First-principles data

| crystal | symmetry | method | net spin moment [Bohr magnetons per atom] |
|---|---|---|---|
| Ti2VO5 | C2/c, monoclinic | r²SCAN+U | 0.00 |